Computed values

r²SCAN gives InHf3F15 in R-3c a compression modulus of 105 GPa. r²SCAN predicts that Hf3Pd4 in R-3 has a compression modulus of 170 GPa. r2SCAN+rVV10 gives K3TlCl6 in P2_1/c a compression modulus of 19 GPa. r²SCAN predicts that SrMgCuGe2 in I-4m2 has a compression modulus of 63 GPa. r2SCAN+rVV10 gives Cu2C4N2H4SI2 in P-1 a compression modulus of 18 GPa. r²SCAN gives beta-Sn2P2O7 in P-1 a compression modulus of 17 GPa. r²SCAN gives Au3InSb2 in I4/mmm a compression modulus of 79 GPa. r²SCAN predicts that NbIrCuIn in F-43m has a compression modulus of 197 GPa.